First-principles data

| Compound | Symmetry | System | Theory | Remark | Result |
|---|---|---|---|---|---|
| Sb (antimony) | P63/mmc, #194 | - | DFT (LDA) | doubtful | average DOS within approximately ±0.4 eV of the Fermi level 0.445 states/eV per atom |
| NbMoN2 | P-6m2, #187 | 10 GPa | DFT-r2SCAN | - | volume strain ε_V -2.781 % |
| HfVO4 | Pc, #7 | - | PET-OMat-S (machine-learned potential) | - | softest optical mode frequency at q = 0 (negative if unstable) 121.2 cm⁻¹ |
| CdSnS2 | R3m, #160 | ε = +1.5% along [1-100], all other strain components zero | DFT (LDA) | doubtful | conduction-band effective mass 0.34 m₀ |
| TaWC2 | C2/m | -2.25% biaxial strain in the (001) plane | MACE-MPA-0 (machine-learned potential) | - | mean atomic volume 11 A^3/atom |
| Mg2In2O5 | P63/mmc, #194 | +2% (11-20) biaxial strain | DFT-r2SCAN | - | length of lattice vector a 3.483 Å; c 23.10 Å; crystal density 5.002 g cm⁻³; average nearest-neighbor distance ⟨d_NN⟩ 2.029 Å; shortest In nearest-neighbour distance 1.988 Å; maximum distance from In to its first-shell neighbors 2.301 Å |
| NaCr3Al4O12 | R-3 | - | DFT-r2SCAN | - | magnetization M 0.3 Bohr magnetons per atom |
| Pb6SnSe7 | I4/mmm, #139 | uniaxial strain ε = +1% along [001] | DFT-PBE | - | length of lattice vector a 4.378 Å; c 43.81 Å; crystal density 7.573 g cm⁻³; average nearest-neighbor distance ⟨d_NN⟩ 3.089 Å; shortest Se nearest-neighbour distance 3.063 Å; maximum distance from Se to its first-shell neighbors 3.178 Å |
| InGa3Al3N7 | Cm, #8 | - | rSCAN | doubtful: it includes the strain energy of another functional's geometry | heat of formation -1.0 eV atom⁻¹ |
| AgPbAs | P42/mmc, #131 | - | DFT-PBEsol | - | mean atomic volume 27 A^3/atom |
| NbAl2 | P6422, #181 | 4.5 GPa | MACE-MPA-0 (machine-learned potential) | - | mean atomic volume 16 A^3/atom |
| ordered Sn0.5Si0.5C | P63mc, #186 | - | DFT (LDA) | - | conduction-band effective mass 0.32 m₀ |